r2SCAN gives Y3Zn9Ga2 (Immm) a real part of the dielectric constant at a wavelength of 633 nm of -6.4 and an ε_2 at 633 nm of 21.
r2SCAN predicts that PdPtSb4 (P21/c) has an absorption cross section per unit volume of a small sphere in water from 400 to 700 nm of 8.7 μm²/μm³ and an absorption cross section per unit volume of a small sphere in water from 700 to 1350 nm of 2.5 μm²/μm³.